[HSE06] Rh2Y2Mg [Immm, no. 71], under 1.5 GPa: density of states within about 0.2 eV of the Fermi energy = 0.410 states/eV per atom
[HSE06] GaAl2MoSc2 [C2/m, no. 12], +3.6% [010]/[100] shear strain: density of states within about 0.2 eV of the Fermi energy = 0.519 states/eV per atom, strain-induced change in total energy = 6.346 meV atom⁻¹, shearing stress (τ) = 3.181 GPa
[PBEsol] Au7Cu [Fmmm]: density of states within about 0.2 eV of the Fermi energy = 0.278 states/eV per atom, shear modulus (VRH average) = 23.81 GPa, E_Hill = 68.30 GPa, Poisson's ratio (Voigt–Reuss–Hill average) = 0.434, longitudinal acoustic velocity (polycrystalline average) = 3.348 km s⁻¹, transverse elastic wave velocity in the polycrystal = 1.142 km s⁻¹
[r²SCAN+rVV10] BaWF6 [Fm-3m], +2% uniaxial strain along [001], other dimensions held (remark: doubtful: the average over energy may be far from the value at the Fermi level itself, and can even change the other way): density of states within about 0.2 eV of the Fermi energy = 1.968 states/eV per atom
[r²SCAN+SOC] Sc2GeSe [P6_3/mmc, no. 194]: density of states within about 0.2 eV of the Fermi energy = 0.173 states/eV per atom
[WC] PtCoNbSi2 [I-4m2, no. 119]: density of states within about 0.2 eV of the Fermi energy = 0.788 states/eV per atom
[OFR2] AgRu2W [Ama2, no. 40]: density of states within about 0.2 eV of the Fermi energy = 0.786 states/eV per atom
[PBEsol] AlC2 [P6/mmm, no. 191], fixed AlB2 cell: density of states within about 0.2 eV of the Fermi energy = 0.426 states/eV per atom, average Fermi velocity = 8.573 10⁵ m/s
[LDA] Si5C [I-4m2, no. 119], biaxially strained by +1.5% in the (001) plane: density of states within about 0.2 eV of the Fermi energy = 0.045 states/eV per atom
[HSE06] AuPdSn [F-43m], on the lattice of AuInSn: density of states within about 0.2 eV of the Fermi energy = 0.419 states/eV per atom, average Fermi velocity = 10.24 10⁵ m/s
[r2SCAN] Al3GaN3Sb [P3m1, no. 156]: density of states within about 0.2 eV of the Fermi energy = 0.126 states/eV per atom
[BEEF-vdW] ordered Lu2P0.5As0.5Bi [P2/m, no. 10]: density of states within about 0.2 eV of the Fermi energy = 0.215 states/eV per atom